{"formula": "hydroxylated α-cristobalite SiO2(101) (single silanols, 4.9 OH/nm²)", "case": "band of the Si-O stretch of OH bonded to Si (2 modes per cell) at the reacting site after the step Hf-O-H* + SiH(NMe2)3 → Hf-O-SiH(NMe2)2* + HNMe2 (earlier: HfCl4 binds at O-H and loses Cl as HCl, then H2O replaces the grafted group's Cl with OH, releasing HCl (three times)), 1.6 nm² cell", "xc": "PBEsol", "remark": "the product may have lower forms", "average length of the stretching bonds [angstrom]": 1.622}